Simulation summary

NbTa3S8 (space group R-3m, #166) was studied in rVV10, where its elastic constant C33 equals 55.40 GPa, its elastic constant C44 equals 5.25 GPa, its highest zone-centre vibration of the computed cell equals 359.6 cm⁻¹, its energy of mixing from TaS2 and NbS2 in the R-3m structure equals -2.357 meV/atom and its Poisson's ratio (Hill average) equals 0.299.
Within DFT-PBEsol, NiCo2Ta (space group R-3m, #166) is found to have an elastic constant C33 of 481.0 GPa, an elastic constant C44 of 114.8 GPa, a Poisson's ratio (Hill average) of 0.293, a longitudinal speed of sound in a polycrystal of 5.852 km/s, a transverse speed of sound in a polycrystal of 3.167 km/s and an elastic Debye temperature of 464.2 K.